Computed values

Compound  System  Functional  Working capacity [mmol/g]
SiO₂ with the CFI topology at a temperature of 250 K and a pressure of 1 bar  10% CF4 in N2, emptied to 0.02 bar  Ours   (PBE-D4)  0.203
AlPO₄ with the LAU topology at 380 K and 3 bar  5% Cl2 in N2, emptied to 0.02 bar  VASP (PBE-TS)  0.460